Simulation summary

ZnAlNO (space group Pmc2_1, orthorhombic) was studied in DD-PBE0, where its calculated minimum vertical band gap equals 4.272 eV.
quaternary Heusler CrFeCoGe (space group F-43m, cubic) was studied in r2SCAN, where its formation enthalpy equals 0.06 eV atom⁻¹.